At the PET-OMAD-S (machine-learned potential) level, LaLuAsBi [R3m] ((0001)-plane biaxial strain: +1.5%) shows a volume of 29 Å³/atom.
According to rev-vdW-DF2, PtZrSnSe6 [P-31m] has an energy relative to the P312 order of -66.62 meV/atom.
According to PET-OMat-S (machine-learned potential), Sb3Se4 [P63/m] has a volume of 29 Å³/atom.
According to HSE06, HgSnBi [I4mm] (remark: doubtful) has a mean Fermi velocity of 12.26 10⁵ m/s.
At the SevenNet-0 (machine-learned potential) level, Sc3InO [Pm-3m] (under uniaxial strain of +1% in the [111] direction) shows an energy relative to the unstrained cell of 0.401 meV/atom and a uniaxial stress, positive in tension of 0.706 GPa.
According to HSE06, Ta2PdNiSi4 [Pm] has a calculated band gap of 0.0 eV.
At the PBEsol level, HfTi2Cu4Si4 [Imm2] ((010)-plane biaxial strain: +0.5%) shows a density of states within about 0.4 eV of the Fermi level of 0.509 states/eV per atom, an energy relative to the unstrained cell of 0.357 meV/atom and a mean in-plane stress, positive in tension of 1.432 GPa.
At the HSE06 level, Ge2S3 [R-3] shows a calculated smallest direct gap of 1.017 eV.